First-principles data

formula; symmetry; system; functional; remark; result
triclinic Fe1 Ni3 Pd1 (100); P-1; slab thickness = 8.2 Å; HSE12s; -; vacuum work function 4.10 eV
Sn7Ge2Si7; P2; neutral Sn vacancy (site 1 of 5), 32-atom cell; rev-vdW-DF2; doubtful: a label or description may not fit the structure that was computed; density of states within about 0.4 eV of the Fermi energy 0.189 states/eV per atom